PtNiF6 (R-3, no. 148); RPA@r²SCAN (remark: doubtful: the cell and its end members may not have kept one structure); alloy formation enthalpy from the R-3c parent compounds PtF3 and NiF3 -293.5 meV/atom